First-principles data

When cubic DyMgCu4 (F-43m) is calculated with DFT (r2SCAN), the G-modulus is 50 GPa and the modulus of elasticity in tension is 129 GPa.
When AuSc23Se24S24 (P1) is calculated with DFT (r2SCAN), the G-modulus is 29 GPa and the modulus of elasticity in tension is 73 GPa.
When rhombohedral Ga2Al2Ge4TeSe3 (R3m) is calculated with DFT (r2SCAN), the G-modulus is 17 GPa and the modulus of elasticity in tension is 43 GPa.
When rhombohedral PbScS2 (R-3m) is calculated with DFT (r2SCAN), the G-modulus is 16.2 GPa and the modulus of elasticity in tension is 44.4 GPa.
When orthorhombic LaNi (Cmcm) is calculated with DFT (r2SCAN), the G-modulus is 13 GPa and the modulus of elasticity in tension is 36 GPa.
When monoclinic Sc3Ti3C5 (Cm) is calculated with DFT (r2SCAN), the G-modulus is 127 GPa and the modulus of elasticity in tension is 299 GPa.
When Y2C (R-3m) is calculated with DFT (LDA), the G-modulus is 27 GPa and the modulus of elasticity in tension is 70 GPa.
We ran DFT (r2SCAN) on sillenite bismuth silicon oxide and found that its G-modulus is 31 GPa and its modulus of elasticity in tension is 80 GPa. In the lab, it shows a shear modulus of 33 GPa and a Young's modulus of 84 GPa.
We ran r²SCAN+D4 on orthorhombic LiUO3Br (Imma) and found that its G-modulus is 16 GPa and its modulus of elasticity in tension is 42 GPa.
We ran DFT (r2SCAN) on monoclinic RbCa2Th2Ti4VO16 (P21/c) and found that its G-modulus is 54 GPa and its modulus of elasticity in tension is 139 GPa.
When rhombohedral Hf3GaC2 (R-3m) is calculated with DFT (r2SCAN), the G-modulus is 130 GPa and the modulus of elasticity in tension is 312 GPa.
We ran DFT (r2SCAN) on orthorhombic Zr3Al2Si (Cmcm) and found that its G-modulus is 69 GPa and its modulus of elasticity in tension is 174 GPa.